Mg2CoH4 (Cmcm) / DFT (r2SCAN) / calculated lowest direct bandgap: 0.82 eV